First-principles data

With PET-MAD, in a cluster expansion on structures that the potential relaxed and DFT didn't, we obtain for Mg3Ta3W2Au4 (space group P4/mmm) (pair: Ta W) (remark: or higher) a temperature of full disorder by a learned potential's cluster expansion of 4000 K.

Calculations on CaCu2Si2 (space group I4/mmm) (pair: Cu Si) with PET-MAD, in a cluster expansion on structures that the potential relaxed and DFT didn't (remark: or higher) yield a temperature of full disorder by a learned potential's cluster expansion of 4000 K.